Compound & Symmetry & System & Functional & Result \\
\hline
cotunnite-type ZrO2 & Pnma & (001) surface, 12.9 Å film & GGA-PBEsol & mean nearest-neighbour distance 2.081 Å; film thickness measured between the outermost atomic centers 13.02 Å; separation of the closest pair of atoms 1.989 Å \\
PtCuAl4(100) surface & #97 & film 6.1 angstroms in thickness & GGA-PBEsol & mean nearest-neighbour distance 2.495 Å; film thickness measured between the outermost atomic centers 4.831 Å; separation of the closest pair of atoms 2.482 Å \\
wurtzite indium monoantimonide(10-10) surface & #186 & film 4.1 angstroms in thickness & GGA-PBE & mean nearest-neighbour distance 2.853 Å; film thickness measured between the outermost atomic centers 2.273 Å; separation of the closest pair of atoms 2.853 Å \\
NaSbO2 & C2/c & (001) surface, 8.7 Å film & r²SCAN & mean nearest-neighbour distance 2.042 Å; film thickness measured between the outermost atomic centers 6.561 Å; separation of the closest pair of atoms 1.902 Å \\
AsPS3 & #14 & sheet, 4-layer slab & PBE+D3(BJ) & mean nearest-neighbour distance 2.169 Å; thickness between the outermost atoms 17.01 Å; mean interlayer spacing ⟨d⟩ 4.716 Å \\
theta-Al2O3 & C2/m & (110) surface, 5.7 Å film & GGA-PBE & mean nearest-neighbour distance 1.784 Å; film thickness measured between the outermost atomic centers 5.001 Å; separation of the closest pair of atoms 1.726 Å \\
Pb3SeTe2 & I4/mmm & (110) surface, 6.3 Å film & GGA-PBEsol & mean nearest-neighbour distance 2.921 Å; film thickness measured between the outermost atomic centers 3.409 Å; separation of the closest pair of atoms 2.774 Å \\
HfPtSi(010) surface & #62 & film 5.9 angstroms in thickness & GGA-PBE & mean nearest-neighbour distance 2.537 Å; film thickness measured between the outermost atomic centers 4.240 Å; separation of the closest pair of atoms 2.353 Å \\
diantimony triselenide & #62 & sheet, 2-layer slab & PBE+D3(BJ) & mean nearest-neighbour distance 2.673 Å; thickness between the outermost atoms 11.22 Å; mean interlayer spacing ⟨d⟩ 5.964 Å \\
In2Hf2O7 & C2/m & (010) surface, 4.5 Å film & GGA-PBEsol & mean nearest-neighbour distance 1.979 Å; film thickness measured between the outermost atomic centers 3.334 Å; separation of the closest pair of atoms 1.943 Å \\
tetragonal molybdenum digermanide(110) surface & - & film 11.8 angstroms in thickness & GGA-PBE & mean nearest-neighbour distance 2.619 Å; film thickness measured between the outermost atomic centers 9.559 Å; separation of the closest pair of atoms 2.569 Å \\
PtNiAl3 & - & (11-20) film, ≈8 Å thick, Al → Ru substitution at the outermost Al sites & GGA-PBE & mean nearest-neighbour distance 2.427 Å; thickness between the outermost atoms 6.202 Å; shortest interatomic distance between a substituted site and the remainder of the film 2.427 Å \\
SnPb3O4 & #107 & sheet, 2-layer slab & rev-vdW-DF2 & mean nearest-neighbour distance 2.273 Å; thickness between the outermost atoms 7.594 Å; mean interlayer spacing ⟨d⟩ 5.129 Å \\
Ta2O5 & Pmmn & (010) surface, 6.5 Å film & GGA-PBEsol & mean nearest-neighbour distance 1.926 Å; film thickness measured between the outermost atomic centers 4.523 Å; separation of the closest pair of atoms 1.879 Å \\
chalcopyrite copper indium disulfide(110) surface & - & film 3.9 angstroms in thickness & GGA-PBE & mean nearest-neighbour distance 2.328 Å; film thickness measured between the outermost atomic centers 2.539 Å; separation of the closest pair of atoms 2.230 Å \\
TiTaSi4(110) surface & #22 & film 6.3 angstroms in thickness & GGA-PBE & mean nearest-neighbour distance 2.458 Å; film thickness measured between the outermost atomic centers 5.639 Å; separation of the closest pair of atoms 2.388 Å \\
Ga2Al3Sb5(100) surface & #5 & film 19.4 angstroms in thickness & GGA-PBEsol & mean nearest-neighbour distance 2.660 Å; film thickness measured between the outermost atomic centers 18.24 Å; separation of the closest pair of atoms 2.616 Å \\
lanthanum orthoborate & - & (010) film, ≈8 Å thick, O → Se substitution at the outermost O sites & GGA-PBEsol & mean nearest-neighbour distance 1.650 Å; thickness between the outermost atoms 8.586 Å; shortest interatomic distance between a substituted site and the remainder of the film 1.967 Å \\
Bi4PO4Cl(010) surface & #12 & film 5.8 angstroms in thickness & GGA-PBE & mean nearest-neighbour distance 2.316 Å; film thickness measured between the outermost atomic centers 4.093 Å; separation of the closest pair of atoms 2.126 Å \\
Ag2CuAl2(010) surface & #71 & film 3.9 angstroms in thickness & GGA-PBE & mean nearest-neighbour distance 2.614 Å; film thickness measured between the outermost atomic centers 2.325 Å; separation of the closest pair of atoms 2.546 Å \\
LiYAlSi2(100) surface & #44 & film 6.0 angstroms in thickness & GGA-PBE & mean nearest-neighbour distance 2.620 Å; film thickness measured between the outermost atomic centers 4.225 Å; separation of the closest pair of atoms 2.376 Å \\
ilmenite-type zinc metatitanate(0001) surface & #148 & film 4.6 angstroms in thickness & GGA-PBEsol & mean nearest-neighbour distance 1.880 Å; film thickness measured between the outermost atomic centers 2.881 Å; separation of the closest pair of atoms 1.871 Å \\
niobium oxydiiodide & #5 & sheet, 2-layer slab & PBE+D3(BJ) & mean nearest-neighbour distance 2.347 Å; thickness between the outermost atoms 11.93 Å; mean interlayer spacing ⟨d⟩ 7.331 Å \\
TaNbC2(11-20) surface & #166 & film 4.7 angstroms in thickness & GGA-PBEsol & mean nearest-neighbour distance 2.161 Å; film thickness measured between the outermost atomic centers 3.157 Å; separation of the closest pair of atoms 2.108 Å \\